First-principles data

## AgBr2K (space group P4/mmm)
PET-OMAD-S (machine-learned potential) results
remark: doubtful: the cell and its end members may not have kept one structure
formation energy referenced to the Fm-3m phases of AgBr and KBr: 99.56 meV per atom